When MgSn5 (space group P-62m) ([0001] axis strained uniaxially by +1.5%) is calculated with PBEsol (remark: doubtful: the k-mesh, or the interpolation on it, may be too coarse), the shortest distance from Sn to its first shell of neighbours is 3.212 Å. When SSnTe (space group C2/m) is calculated with r²SCAN+rVV10, the shortest distance from Sn to its first shell of neighbours is 2.616 Å and the longest distance from Sn to its first shell of neighbours is 2.905 Å. We ran r2SCAN on IrSnTe4 (space group C2/m) and found that its shortest distance from Sn to its first shell of neighbours is 2.930 Å and its longest distance from Sn to its first shell of neighbours is 2.965 Å. We ran PBEsol on BrCsF2Sn (space group Cm) and found that its shortest distance from Sn to its first shell of neighbours is 2.061 Å and its longest distance from Sn to its first shell of neighbours is 2.061 Å.